formula & space group & system & theory & remark & result & lab value \\
\hline
O3-VNaS2 & - & - & r²SCAN & - & largest on-site spin moment 1.821 Bohr magnetons & - \\
ZnMgF4 & Cmmm & +1.5% [010]/[001] shear strain & GW (G₀W₀@PBE) & - & calculated lowest direct bandgap 8.849 eV & - \\
AgW & Pmma & - & rev-vdW-DF2 & - & density of electronic states g(E) within roughly 0.2 eV on either side of the Fermi level 0.723 states/eV per atom; ⟨v_F⟩ 4.314 10⁵ m/s & - \\
rock salt LaSe & Fm-3m & - & GGA-PBEsol & - & c44 16.29 GPa; Poisson's ratio (Voigt–Reuss–Hill average) 0.307; speed of sound (longitudinal, polycrystalline) 4.330 km s⁻¹; aggregate shear-wave velocity V_S 2.286 km s⁻¹; Debye temperature from elastic wave velocities 252.8 K & Debye temperature = 231 K (NaCl type, calorimetric, from specific heat at helium temperatures) \\
Hg2AsBr & P3m1 & - & PET-OMAD-S (machine-learned potential) & - & c11 44.95 GPa; c12 39.54 GPa; c13 38.67 GPa; c33 91.12 GPa; c44 1.13 GPa & - \\
Hg2AsI & R3m & - & PET-MAD-S 1.6 (machine-learned potential) & - & V/N 34 Å3/atom & - \\
AgYF4 & R-3m & - & optB88-vdW & - & V/N 15 Å3/atom & - \\
hcp Hf & P6_3/mmc & - & r²SCAN & without LO-TO splitting & top zone-centre optical mode 92 cm^-1 & - \\
MnMgTe2 & P-4m2 & - & PBE+U & - & calculated E_g 2.3 eV & - \\
PdTl2Si2 & P-3m1 & - & LDA & - & V/N 21 Å3/atom & - \\
ilmenite SnCdO3 & - & (11-20) in-plane biaxial strain of +3% & GGA-PBEsol & doubtful & direction-averaged hole mass m_h (harmonic mean) 2.338 m_e; elastic strain energy 13.59 meV atom⁻¹ & - \\
Ni3Co2Si10 & Immm & +0.75% [100]/[001] shear strain & SevenNet-l3i5 (machine-learned potential) & - & elastic strain energy 0.044 meV atom⁻¹; stress in shear 0.143 GPa & - \\
Ga3AlPAs3 & Pm & - & GGA-PBEsol & - & E_f -0.4 eV atom⁻¹ & - \\
W2GeSi3 & Cm & uniaxially strained by +2% along [001] & r²SCAN+rVV10 & - & calculated E_g 0.0 eV & - \\
Si3P4 & P31c & - & PET-OMat-S (machine-learned potential) & - & E_f 0.0 eV atom⁻¹ & - \\
YSc2AlN4 & Cm & Cm order with 54% unlike pairs & HSE & - & calculated E_g 1.4 eV & - \\